{"compound": "ω-Ti", "system": "(0001) slab, film thickness 14.9 Å", "method": "PET-OMat-S (machine-learned potential)", "specific surface energy [J/m^2]": 1.76, "observed": "Ti (P63/mmc): mean surface energy = 1.7 J/m²"}
{"compound": "cubic ordered Al0.25Ga0.75", "space_group": "Pm-3m", "method": "GGA-PBEsol", "remark": "doubtful", "alloy formation energy referenced to the Fm-3m phases of aluminum and gallium [meV/atom]": 22.95}
{"compound": "α-HGaO2", "space_group": "Pnma", "system": "(010) surface, 7.4 Å film", "method": "GGA-PBEsol", "ionization potential [eV]": 6.70}
{"compound": "trigonal SnPb2SeTe2", "space_group": "P-3m1", "system": "(10-10) slab, film thickness 15.4 Å", "method": "HSE06", "calculated direct band gap [eV]": 0.759}
{"compound": "trigonal ordered Si0.5Ge0.5", "space_group": "P3m1", "system": "V_Ge[0], supercell of 36 atoms", "method": "HSE06", "remark": "doubtful", "net spin magnetisation per cell [μB]": 0.000}
{"compound": "tetragonal ordered Hf0.5Ti0.5O2", "space_group": "I-4m2", "system": "(100) slab, film thickness 5.8 Å", "method": "PBEsol+U", "E_vac − E_CBM [eV]": 3.66}
{"compound": "HfTiTa2Nb2C6", "space_group": "P3m1", "system": "W substituting for Hf, 1 in 4", "method": "GGA-PBEsol", "electronic DOS in a window of about ±0.4 eV centered on the Fermi energy [states/eV per atom]": 0.326}
{"compound": "vacancy-ordered double perovskite Cs2PbCl6", "space_group": "Fm-3m", "system": "(111) surface, 12.5 Å film", "method": "GGA-PBEsol", "E_vac − E_CBM [eV]": 5.44}
{"compound": "fluorite-type NiSi2", "method": "GGA-PBE", "electronic DOS in a window of about ±0.2 eV centered on the Fermi energy [states/eV per atom]": 0.292, "mean Fermi speed [10⁵ m/s]": 6.635}
{"compound": "tetragonal PbTiO3", "system": "Bi_Ti, 1/6 substitution", "method": "GGA-PBE", "calculated widest DOS gap near the Fermi level EF [eV]": 1.772, "calculated HOMO-LUMO gap [eV]": 0.256}
{"compound": "orthorhombic MgZrTiO5", "space_group": "Amm2", "system": "N_O (next to 2 Mg and 2 Ti), 5% N doping", "method": "GGA-PBEsol", "calculated widest DOS gap near the Fermi level EF [eV]": 1.851, "calculated HOMO-LUMO gap [eV]": 0.621}
{"compound": "monoclinic MgBeO2", "space_group": "Cm", "method": "GGA-PBE", "average distance from Be to its 4 nearest neighbors [Å]": 1.739, "average distance from Mg to its 4 nearest neighbors [Å]": 1.939}